Computed values

Compound, Case, Method, Remark, "Shortest C–O distance between the molecule and the surface (C in the molecule, O in the surface) [Å]", Elevation of the precursor's Si above the highest non-hydrogen atom of the undisturbed layer [Å], Total Bader charge of the adsorbed molecule [e]
"amorphous SiO2 with a methylated surface, used as a model of SiOCH, having 2.8 Si-CH3 and 1.4 OH per square nanometer", "Si(NCO)4 adsorbed on a full inhibitor layer of (dimethylamino)trimethylsilane (bound by SiMe3(NMe2) + H* → SiC3H9* + C2H7N; 0.7 per nm²), surface cell area 1.45 nm²", r2SCAN+rVV10, one patch of a glass that a learned potential made; the slab may have a lower form, 2.86, -0.6, -0.03